First-principles data

ωB97M-V/SMD//B3LYP-D4 run on the third intermediate in the aqueous cleavage of the Si-O bond of Si(NH2)2(OH)-OSiH3 (a cluster model of silicon oxynitride) by water (helped by NH3), 3 further explicit waters, etchant at 1 mol/L, associative path; at this point: adduct finished: Wiberg bond order between the central Si and the leaving O = 0.59, IAO partial charge of the central Si = 1.80 e, partial charge on the leaving oxygen from intrinsic atomic orbital analysis = -1.03 e
r2SCAN+rVV10 run on one Cl atom on free-standing monolayer 1H-MoS2 with O in place of one S of the upper face (remark: bonds of the sheet break open; new bonds form within the sheet; the atom probably desorbs more easily than it passes) finished: zero-point correction to the barrier to pass through the sheet from where it lands (from above) = 0.03 eV
DFT (PBEsol) run on diffusion of the interstitial H along the coincidence interface of C54 TiSi2(001) with Ta-terminated WC-type TaN(0001), interface built from 7 and 19 surface cells respectively, rotated 4.2° relative to each other, TaN strain components -1.2% and -1.8%, shortest cell edge a and longest c (remark: the same calculation in r2SCAN missed its lab check; an idealized interface; not relaxed in its magnetic state) finished: defect segregation energy with respect to bulk TiSi2 (negative = bound) = -0.66 eV
transition-state theory on PBEsol run on a single Co adatom on Cu(100) with W in a quarter of its top layer (remark: not checked against measurements; a lower site may have been missed; the adatom is metastable, as it's lower once it enters or rearranges the surface; the adatom is partly embedded, or the surface buckles under it; the added element's arrangement is assumed; the prefactor is assumed, and may be tenfold off) finished: surface exchange rate per path for the adatom at 25 °C = 56 s⁻¹, surface exchange rate per path for the adatom at 100 °C = 8600 s⁻¹, surface exchange rate per path for the adatom at 250 °C = 2.6e+06 s⁻¹, surface exchange rate per path for the adatom at 400 °C = 6.3e+07 s⁻¹
rev-vdW-DF2 run on OH-terminated α-cristobalite SiO2(101) with 4.9 single Si-OH groups per nm², band of the antisymmetric Si-O stretch of O bonded to two Si (one mode per cell) at the reacting site after the step O-H* + Si(nPr)(OMe)3 → O-Si(OMe)3* + C3H8, slab model with a cell area of 1.6 nm² (remark: not checked against measurements; the product may have lower forms) finished: infrared intensity per cell for polarization perpendicular to the surface = 220 km/mol
HSE06 on r2SCAN+rVV10 geometries run on wurtzite Al0.67Sc0.33N alloyed with Zn and Si at 2.08% and 2.08% of the cation sites, respectively, zero stress, one Al30Sc16SiZnN48 SQS supercell, coherent switching path through the planar layered-hexagonal structure finished: theoretical band gap (at the transition state) = 3.0 eV
DFT (PBEsol) run on polar orthorhombic (Pca21) ZrO2 with Ga on 6.25% of the cation sites and compensating vacancies on 1.56% of the O sites, (001) film at -2% biaxial strain, one quasi-random Zr30Ga2O63 cell, uniform polarization reversal with the polar and spacer layers swapping roles (remark: not checked against measurements; probably an upper bound) finished: energy barrier for polarization reversal = 36.0 meV per formula unit
ωB97M-V with measured sublimation enthalpies and rev-vdW-DF2's formation energy of the solid run on the reaction 13/2 [Al(N(CH3)2)3]2(g) + 12 Ti(CH3)Cl3(g) → Ti3Al(s) + 12 Al(N(CH3)2)2(CH3)(g) + 9 TiCl4(g) + 15 CH3NCH2(g) + 15/2 H2(g) (remark: this method missed its lab check) finished: reaction enthalpy ΔH at T = 298 K = 32.06 eV
r2SCAN meta-GGA run on Fd-3m diamond doped to a level of 2.8×10²¹/cm³ by replacing 1.56% of its C with Al, periodic neutral impurities, r2SCAN lattice of the undoped host, spin-orbit coupling neglected (remark: not checked against measurements) finished: theoretical undoped host band gap = 4.331 eV
r2SCAN on HSE06 geometries run on hafnium zirconate in Pc, Ta_Hf-H_i associate, polar orthorhombic phase, Hf and Zr in alternate (001) planes, charge -1, spin 1/2, about C1 symmetry, nucleus: O with 1 Ta at 2.12 Å, 2 Zr at 2.19 to 2.23 Å and 1 Hf at 2.26 Å, 2.12 Å from the atom with the most spin (remark: in a test radical the isotropic part was over 25% off the all-electron value) finished: a_iso(¹⁷O) = -3.18 MHz, ¹⁷O anisotropic HFCC A_aniso (A∥ = A_iso + 2A_aniso) = -4.18 MHz
RPBE-D3//r2SCAN+rVV10 run on SiI4 precursor or reactant on an unpassivated monoclinic HfO2(-111) surface, coverage 0.76 per nm², reacted: split into SiI3 (on Hf and O) and I (on Hf), 1 I-Si bond opened (remark: not checked against measurements; other products may be lower) finished: E_ads for reactive adsorption from the gas phase (negative if exothermic) = -2.65 eV
PBE0-D3(BJ) on r2SCAN+rVV10 geometries run on phosphosilicate glass (PSG) with P:Si = 1:8 (Si32P4O74 model), reaction P=O + HCl → P(Cl)-OH of one molecule with one P=O bond, attack on P at one representative 1.45 Å double bond whose O is attached to 1 P, with P–O distances of 1.45, 1.57, 1.57 and 1.58 Å around the attacked atom (remark: not checked against measurements; the glass is a bond-switching model) finished: pre-reaction complex (PRC) formation energy from the free gas molecule and the empty glass host = -0.20 eV
harmonic transition-state theory on rev-vdW-DF2 run on Al(CH3)3* → Al(CH3)2* + CH3* on the (110) face of RhAl, Al/Rh-terminated, with 7.9 CH3 nm⁻² preadsorbed, periodic surface cell of 1.01 square nanometres (remark: this method missed its lab check on clean surfaces' barriers; the barrier may be too high, as the path starts above the reactants' lowest state) finished: log10 of the reverse rate constant in s⁻¹ at 300 °C, per site at unit coverages = 8.9, log10(sr) at 300 °C, with sr the reactive sticking coefficient without blocking by the layer = -17.0
HSE06-D3(BJ)//r2SCAN+rVV10 run on adatom-reconstructed clean Ge(111)-2×2, reaction SiH3Cl(g) → SiH3* + Cl* (dissociative adsorption; SiH3 goes to the Ge rest atom and Cl to the Ge adatom) at an adatom and the nearest rest atom (bare Ge and bare Ge), 1.66 nm² simulation cell (remark: not checked against measurements) finished: precursor-state adsorption energy before reaction (negative = bound) = -0.47 eV, reaction energy ΔE, separated reactants → product = -1.23 eV
HSE06 hybrid DFT run on 1T-hafnium(IV) sulfide in P-3m1, Cd_Hf (remark: not converged with the cell's size; a charge may not be stable) finished: ZPL energy for electron capture by the -1 charge state = 1.34 eV, Franck–Condon shift for electron capture at charge -1 = 0.34 eV, mean phonon energy Eph for capture of an electron by the -1 charge state = 24 meV, lower bound on the electron–phonon coupling strength (Huang–Rhys S) for electron capture at defect charge -1 = 14.0, classical barrier for electron capture by multiphonon emission at a center of charge -1 = 0.75 eV, PL peak position for radiative electron capture by the -1 charge state = 1.00 eV
r2SCAN meta-GGA run on hexagonal ZnO (P63mc) with Re substituting for 2.78% of the Zn atoms (1.2×10²¹ cm⁻³), periodic array of neutral dopants, at the undoped r2SCAN lattice, fifth-lowest competing form, site symmetry m (remark: not checked against measurements) finished: energy difference from the preferred form (site symmetry 1) = 0.37 eV, mean bond distance between the rhenium atom and its first neighbours = 1.984 Å, d_min(Re–NN) = 1.933 Å, longest first-neighbour distance around the rhenium atom = 2.096 Å, Re displacement from the substitutional site = 0.37 Å, total magnetic moment per dopant = 0.54 Bohr magnetons